First-principles data

HSE (33% exact exchange) defect energies in mass action run on GaAs–GaP mixed crystal with 50% GaP and Be impurities at a density of 10^18.75 cm⁻³ (growth conditions: 850 °C, anion share 0.5) finished: log10 of the holes per cm³ = 18.75, log10 of the compensating charge per cm³ = 14.39, supersaturation = -0.360 eV
HSE06 defect energies in mass action run on 4H-SiC, doped with 10^20 cm⁻³ Al, grown at 2200 °C with anion share 1 and 10^−1 bar of hydrogen, annealed at 1200 °C (remark: hydrogen from H2 or its compound with the anion, whichever gives it the lower chemical potential; in holes, at the solubility limit) finished: log10 of the doping limit per cm³ = 19.38